{"compound": "ScPd4Au5", "space_group": "P-1, triclinic", "system": "(0 0 1) surface, d_slab = 6.1 Å", "method": "GGA-PBEsol", "E_vac − EF [eV]": 5.11}
{"compound": "CsCl-type CsH", "system": "(1 1 0) surface, d_slab = 13.1 Å", "method": "GGA-PBEsol", "remark": "doubtful: the cell, or its vacuum, may be too small for this result", "computed band gap [eV]": 2.12, "experimental value": "CsH (Fm-3m): band gap 4.4 eV (at zero pressure)"}
{"compound": "Ag2TeI6", "space_group": "P-31m, trigonal", "system": "two-dimensional structure, 2-layer", "method": "HSE06+D3", "electron affinity (EA) [eV]": 4.19}
{"compound": "Li2AgTlCl6", "space_group": "R3", "method": "HSE", "computed largest energy gap near the Fermi level [eV]": 2.879, "computed electronic gap between occupied and empty levels [eV]": 2.582}